First-principles data

At the r²SCAN level, cubic SnCoTcHf in F$\bar{4}$3m shows a NN Hf–Co separation of 2.75 Å, a NN Hf–Tc separation of 2.75 Å and a NN Tc–Sn separation of 2.75 Å.
At the r2SCAN+rVV10 level, monoclinic PaTmSe$_4$ in C2/m shows a NN Pa–Se separation of 2.73 Å and a NN Tm–Se separation of 2.82 Å.
According to r²SCAN, trigonal Ga$_2$Pt$_2$ZrSr in P$\bar{3}$m1 has a NN Pt–Ga separation of 2.56 Å, a NN Zr–Pt separation of 2.90 Å and a NN Sr–Ga separation of 3.40 Å.
At the r2SCAN+U+rVV10 level, rhombohedral MoAgBr$_6$ in R$\bar{3}$ shows a NN Mo–Br separation of 2.56 Å and a NN Ag–Br separation of 2.74 Å.
According to r²SCAN, Sc2Mg2PtAuZn2 in P-4m2 has a NN Sc–Pt separation of 2.80 Å, a NN Sc–Zn separation of 2.80 Å, a NN Mg–Pt separation of 2.81 Å, a NN Mg–Zn separation of 2.81 Å and a NN Mg–Au separation of 2.84 Å.
At the r²SCAN level, rhombohedral Ga$_2$Fe$_3$ in R$\bar{3}$m shows a shortest Fe–Fe bond length of 2.48 Å and a NN Fe–Ga separation of 2.50 Å.
According to r²SCAN, tetragonal Y$_2$O$_2$Se in I4/mmm has a NN Y–O separation of 2.22 Å and a NN Y–Se separation of 3.30 Å.
At the r²SCAN level, double perovskite IrCuLa$_2$O$_6$ in P$\bar{1}$ shows a NN Cu–O separation of 1.98 Å, a NN Ir–O separation of 2.00 Å and a NN La–O separation of 2.41 Å.